formula, space group, system, method, remark, result
CH3O on the Si/Ti-terminated (0001) surface of Ti5Si3, -, -, RPBE//rev-vdW-DF2, the same calculation in rev-vdW-DF2 missed its lab check; its magnetic state may differ from rev-vdW-DF2's; the program warned about an electronic state, "reaction energy to form it from the gases CH4, H2O and H2 -0.54 eV"
a-In–Ga–Zn–O with cation ratio In:Ga:Zn = 2:3:1, -, "O atom (neighbours Ga at 1.90 Å (which has 3 O), Zn at 1.94 Å (4 O), In at 2.13 Å (5 O); 1.94 Å from the defect) at an O vacancy (charge 0; the missing O was bonded to 2 In, 1 Ga and 1 Zn; nearest metals Ga at 1.6 Å, In at 1.7 Å, Zn at 2.1 Å, In at 2.5 Å and In at 3.5 Å)", LAK on r2SCAN geometries, such values missed their lab check; a learned potential made the glass, electric quadrupole coupling constant C_Q of the O-17 nucleus 4.22 MHz; electric field gradient asymmetry parameter 0.57
the reaction CHCHC* → CHC* + CH* on Si-terminated tetragonal WSi2(112), -, -, harmonic transition-state theory on r2SCAN+rVV10//rev-vdW-DF2, the same calculation in rev-vdW-DF2 missed its lab check on barriers; a much lower path may exist, log10 of the forward rate constant in s⁻¹ at 200 °C -11.9; log10 of the forward rate constant in s⁻¹ at 300 °C -7.5; log10 of the forward rate constant in s⁻¹ at 400 °C -4.5
bare Cu(111) versus amorphous Si3N4 with 4.3 NH2 and 4.3 NH per nm², -, "initial uptake of tetrakis(tert-butoxo)hafnium after the inhibitor 3-hexyne (100 Pa; a layer with a one-molecule gap in each cell wherever it stays), partial pressure of the precursor: 10 Pa", transition-state theory on optB88-vdW//r2SCAN+rVV10 (no better than guessing on published processes), "r2SCAN+rVV10 missed its lab check on sticking probabilities; first steps on ideal surfaces, not a film's selectivity; one patch of a glass that a learned potential made; the limits are for a further step that takes 1 s or no time; the slab has a lower form; this approach missed its lab check on selectivity; uptake on Cu(111) is rough", "lower bound on the uptake rate on Cu(111) relative to that on Si3N4 at 250 °C, as log10 -3.7; lower bound on the uptake rate on Cu(111) relative to that on Si3N4 at 350 °C, as log10 -4.7; upper bound for the uptake rate on Cu(111) relative to that on Si3N4, as log10, at 250 °C -0.7; upper bound for the uptake rate on Cu(111) relative to that on Si3N4, as log10, at 350 °C -0.3"
diamond cubic silicon, Fd-3m, "As–As complex (As_Si–As_Si), minimum-energy configuration at every charge state", HSE06, the pair may not be bound, "(0/+) thermodynamic transition level above the valence band edge 0.84 eV; pressure coefficient of ε(+1/0) − EV -4 meV/GPa; pressure coefficient of the (+1/0) transition level relative to the conduction band, as depth below the CBM -13 meV/GPa"
a-WO3 surface (4.1 OH nm⁻²) representing the native oxide of tungsten, -, "reaction O-H* + HfCp2Me2 → O-Hf(C5H5)2Me* + CH4 (HfCp2Me2 = bis(cyclopentadienyl)dimethylhafnium), A = 1.46 nm² per cell", optB88-vdW//r2SCAN+rVV10, not checked against measurements; one patch of a glass that a learned potential made, "reaction energy with the products still adsorbed, referenced to the separated reactants -3.31 eV; net reaction energy with reactants and products at infinite separation -3.00 eV; E_des of the gaseous product 0.31 eV"
clean (100) surface of TiN, -, "reaction MoCl5 → MoCl4* + Cl* at a full inhibitor layer of ethanol (bound by EtOH → C2H5O* + ½ H2; 6.7 per nm²), less one molecule per cell,, A = 1.78 nm² per cell", r2SCAN+rVV10, "not checked against measurements; a product has no bond to the surface, and might desorb; its electronic state is in doubt", "reaction energy with the products still adsorbed, referenced to the separated reactants -2.26 eV"
SiCl3OC(CH3)(CHC(CH3)(O))* → acac* + SiCl3* on the Si-terminated CoSi2(111) surface, -, acac: acetylacetonate, rev-vdW-DF2, DFT didn't follow the whole path, "breaking O-Si bond distance at the TS 1.79 Å; absolute value of the transition-state imaginary frequency, frozen slab 27 cm^-1; net atomic Bader charges summed over the adsorbate in the transition state -1.61 e; zero-point vibrational energy correction to the forward reaction barrier -0.05 eV"